{"compound": "Sr3Zr2TiO9", "space_group": "Cmmm, no. 65", "method": "PBE0+D3(BJ)-ATM", "calculated band gap E_g [eV]": 4.88}